Computed values

Task: estimate the DFT (r2SCAN) result for orthorhombic MgZr2O5 (space group Cmcm, no. 63).
Answer: formation energy from the elements -3.51 eV atom⁻¹